Calculated properties

Task: estimate the PBEsol result for a neutral native Sb interstitial (Sb_i) in aluminum antimonide (Cmc2_1, No. 36) (biaxially strained by +0.5% in the (11-20) plane, cell of 32 atoms).
Answer: largest host-atom relaxation distance 1.611 angstrom